HSE06 run on Ca2PbS3 (P-3m1) finished: calculated band gap = 2.8 eV